PET-OMat-S (machine-learned potential) run on ScCuSe₂ (I4̄2d) finished: VRH shear modulus G = 9.49 GPa, Young's modulus (Voigt–Reuss–Hill average) = 27.00 GPa, C11 = 65.32 GPa, C12 = 51.57 GPa, C13 = 54.58 GPa, C33 = 71.88 GPa
PBEsol run on Sn₂AgPd₂ (P3m1) finished: formation energy per atom = -0.4 eV per atom